DFT results

NaBaTeF (space group P4/nmm, no. 129)
functional: LDA
direction-averaged optical dielectric constant: 4.688
n$_{avg}$ (long-wavelength limit, mean over directions): 2.165
signed birefringence (n$_ε$ − n$_ω$): -0.129

CdAl2SeTe3 (space group P1)
functional: EV93
direction-averaged optical dielectric constant: 6.787
n$_{avg}$ (long-wavelength limit, mean over directions): 2.605

Mg$_4$ZrSnO$_8$ (space group P2/m, no. 10)
functional: r²SCAN
direction-averaged optical dielectric constant: 3.452
n$_{avg}$ (long-wavelength limit, mean over directions): 1.858

rubidium hexafluorotantalate(V) (space group Fm-3m, no. 225), +1% uniaxial strain along [111]
functional: GGA-PBEsol
direction-averaged optical dielectric constant: 1.708
n$_{avg}$ (long-wavelength limit, mean over directions): 1.307
signed birefringence (n$_ε$ − n$_ω$): 0.001

AgZnAsO4 (space group I-4), -0.75% biaxial strain in the (001) plane
functional: HLE16
direction-averaged optical dielectric constant: 2.738
n$_{avg}$ (long-wavelength limit, mean over directions): 1.655

RbVOBr$_3$Cl (space group P1, no. 1)
functional: r²SCAN
remark: doubtful
direction-averaged optical dielectric constant: 3.769
n$_{avg}$ (long-wavelength limit, mean over directions): 1.942

RbKAs$_2$F$_8$ (space group C2, no. 5)
functional: GGA-PBEsol
direction-averaged optical dielectric constant: 2.215
n$_{avg}$ (long-wavelength limit, mean over directions): 1.488

Ag$_2$PtF$_6$ (space group R-3, no. 148), +0.75% shear strain between [1-100] and [0001]
functional: SG4
direction-averaged optical dielectric constant: 3.313
n$_{avg}$ (long-wavelength limit, mean over directions): 1.820

Mg$_3$Zn$_2$Se$_2$Te$_3$ (space group R3m, no. 160), +3% biaxial strain in the (10-10) plane
functional: GGA-PBEsol
remark: doubtful
direction-averaged optical dielectric constant: 6.680
n$_{avg}$ (long-wavelength limit, mean over directions): 2.585

CsRb$_2$BiF$_6$ (space group R3, no. 146)
functional: GGA-PBEsol
direction-averaged optical dielectric constant: 2.300
n$_{avg}$ (long-wavelength limit, mean over directions): 1.517
signed birefringence (n$_ε$ − n$_ω$): -0.013

Mg2Cd2SSe3 (space group P3m1), +2% biaxial strain in the (11-20) plane
functional: r2SCAN+D4
direction-averaged optical dielectric constant: 5.017
n$_{avg}$ (long-wavelength limit, mean over directions): 2.240

Rb$_3$LuCl$_6$ (space group R-3, no. 148)
functional: r2SCAN+D4
direction-averaged optical dielectric constant: 2.377
n$_{avg}$ (long-wavelength limit, mean over directions): 1.542
signed birefringence (n$_ε$ − n$_ω$): 0.005

La2Al2Se3S (space group Cm)
functional: GGA-PBEsol
remark: doubtful
direction-averaged optical dielectric constant: 14.57
n$_{avg}$ (long-wavelength limit, mean over directions): 3.818

K$_2$SnTeO$_6$ (space group R3, no. 146)
functional: LDA
direction-averaged optical dielectric constant: 3.175
n$_{avg}$ (long-wavelength limit, mean over directions): 1.782
signed birefringence (n$_ε$ − n$_ω$): -0.166

Sr$_6$Bi$_3$I$_2$Br (space group C2/m, no. 12)
functional: r2SCAN+D3(BJ)-ATM
direction-averaged optical dielectric constant: 6.243
n$_{avg}$ (long-wavelength limit, mean over directions): 2.499

Cs$_2$PbZn$_2$Te$_4$ (space group C2/m, no. 12)
functional: GGA-PBEsol
remark: doubtful
direction-averaged optical dielectric constant: 8.018
n$_{avg}$ (long-wavelength limit, mean over directions): 2.832

Al$_3$PAsSb (space group C222$_1$, no. 20)
functional: GGA-PBEsol
remark: doubtful
direction-averaged optical dielectric constant: 10.27
average κ$_L$ at 300 K: 24.77 W m-1 K-1
average κ$_L$ at 300 K (isotopically pure): 25.07 W m-1 K-1
n$_{avg}$ (long-wavelength limit, mean over directions): 3.205

Al$_2$SiTe (space group I-42d, no. 122)
functional: GGA-PBEsol
remark: doubtful
direction-averaged optical dielectric constant: 11.32
n$_{avg}$ (long-wavelength limit, mean over directions): 3.364

hafnium zirconate (space group Pc, no. 7)
functional: GGA-PBEsol
direction-averaged optical dielectric constant: 5.329
n$_{avg}$ (long-wavelength limit, mean over directions): 2.308

Ca$_2$Y$_2$AgAuTe$_6$ (space group Amm2, no. 38), -2% biaxial strain in the (001) plane
functional: r²SCAN
remark: doubtful
direction-averaged optical dielectric constant: 9.213
n$_{avg}$ (long-wavelength limit, mean over directions): 3.035

BeZn$_3$S$_2$TeSe (space group Amm2, no. 38)
functional: r²SCAN
direction-averaged optical dielectric constant: 6.135
n$_{avg}$ (long-wavelength limit, mean over directions): 2.477

In$_3$AlP$_4$ (space group I-42m, no. 121)
functional: r²SCAN
direction-averaged optical dielectric constant: 8.931
n$_{avg}$ (long-wavelength limit, mean over directions): 2.989

Cs$_2$WO$_2$S$_2$ (space group C2/c, no. 15)
functional: GGA-PBEsol
direction-averaged optical dielectric constant: 3.336
n$_{avg}$ (long-wavelength limit, mean over directions): 1.826

HgZn5Te6 (space group C222)
functional: GGA-PBEsol
remark: doubtful
direction-averaged optical dielectric constant: 10.03
average κ$_L$ at 300 K: 4.093 W m-1 K-1
average κ$_L$ at 300 K (isotopically pure): 4.153 W m-1 K-1
n$_{avg}$ (long-wavelength limit, mean over directions): 3.166

Rb$_2$KTeF (space group P4/mmm, no. 123)
functional: r²SCAN
direction-averaged optical dielectric constant: 3.403
n$_{avg}$ (long-wavelength limit, mean over directions): 1.845
signed birefringence (n$_ε$ − n$_ω$): -0.004

MgBe2ZnSeS3 (space group Cm)
functional: r2SCAN+D3(BJ)-ATM
direction-averaged optical dielectric constant: 4.957
n$_{avg}$ (long-wavelength limit, mean over directions): 2.226

CsNaPdH$_2$ (space group I4mm, no. 107), -1.5% biaxial strain in the (001) plane
functional: r²SCAN
remark: doubtful
direction-averaged optical dielectric constant: 6.835
n$_{avg}$ (long-wavelength limit, mean over directions): 2.614

RaTe$_3$ (space group P-42$_1$m, no. 113)
functional: GGA-PBEsol
remark: doubtful
direction-averaged optical dielectric constant: 16.82
n$_{avg}$ (long-wavelength limit, mean over directions): 4.102

ZnScGaSeS$_2$Te (space group P1, no. 1)
functional: GGA-PBEsol
direction-averaged optical dielectric constant: 7.434
n$_{avg}$ (long-wavelength limit, mean over directions): 2.727

InGeO$_3$ (space group P-31m, no. 162)
functional: r2SCAN+D3(BJ)-ATM
direction-averaged optical dielectric constant: 3.820
n$_{avg}$ (long-wavelength limit, mean over directions): 1.954

Ga$_6$ScAlO$_{12}$ (space group R-3, no. 148)
functional: r2SCAN+D3(BJ)-ATM
direction-averaged optical dielectric constant: 3.953
n$_{avg}$ (long-wavelength limit, mean over directions): 1.988
signed birefringence (n$_ε$ − n$_ω$): -0.053

SrInGaSe$_4$ (space group I222, no. 23)
functional: GGA-PBEsol
direction-averaged optical dielectric constant: 7.160
n$_{avg}$ (long-wavelength limit, mean over directions): 2.676